Simulation summary

Q: What does PET-OMAD-S (machine-learned potential) give for the (10-10) surface of Au5CuSn6 (P-3m1) (7.5 Å film)?
A: The surface energy is 0.68 J/m².